DFT results

When InAlCuO4 (R3m) is calculated with HSE, the net spin moment is 0.14 μB per atom.
We ran DFT-LDA on MoCoNi (P3m1) (remark: doubtful) and found that its net spin moment is 0.21 μB per atom.
When half-Heusler MnPtSn (at 6 GPa) is calculated with PW91, the net spin moment is 1.13 μB per atom. In the lab, MnPtSn (C1b, F-43m) at ambient pressure shows a saturation moment per atom of 1.17 μB.
When MoVS2Se2 (P3m1) (+2.4% biaxial strain in the (0001) plane) is calculated with DFT-LDA, the net spin moment is 0.07 μB per atom.